a Si vacancy with added 4 H near the interface of nitrided SiO2 on 4H-SiC(11-20), 2.2 Å into the 4H-SiC from interface 1
functional: r2SCAN
remark: one site in one model; the defect moves or rebonds away from this site; includes a wider rearrangement of the stack; not checked against measurements
energy required to remove 4 H as free atoms, with the charge staying at +1: 13.75 eV
energy required to remove 4 H as free atoms, with the charge staying at 0: 15.96 eV
binding energy (positive if bound) relative to 4 free H atoms (Fermi level at mid-gap of 4H-SiC): 15.89 eV